CaAgSn2 intermetallic in Cmcm by r2SCAN meta-GGA => plasma frequency 4.61 eV, rms Fermi velocity 7.64 ×10⁵ m/s, resistivity times mean free path 19.0 ×10⁻¹⁶ Ω m², lowest plasma frequency 3.81 eV, highest plasma frequency 5.11 eV, resistivity times mean free path along best axis 16.5 ×10⁻¹⁶ Ω m²
C11H17ClPd in P-1 by r2SCAN+rVV10 => electron mass (at 9° from [111]) 4.7 m_e, electron mass (at 13° from [1−10]) 6.4 m_e, electron mass (at 20° from [11−1]) 28 m_e
Cs2TeAt6 in Fm-3m by r2SCAN+rVV10 => field gradient Vzz (Cs) 0.00 ×10²¹ V/m², field gradient Vzz (Te) 0.00 ×10²¹ V/m², field gradient Vzz (At) 138 ×10²¹ V/m², field gradient's asymmetry (At) 0.00
CaGa2SiN4 in I-42m by r2SCAN meta-GGA => volume 11.7 Å³/atom